Computed values

compound; space group; case; theory; remark; isotropic ³¹P hyperfine coupling a [MHz]; axial ³¹P hyperfine coupling b (A∥ = a + 2b) [MHz]
zinc-blende InP; F-43m; S on P's site next to a vacancy of In, charge 0, spin 1, about Cs symmetry, nucleus: P with 4 In at 2.56 to 2.57 Å, 4.07 Å from the atom with the most spin, mean of 2 alike; HSE06; "the ground state is unsure; the isotropic part lacks core polarization"; 16.8; 7.90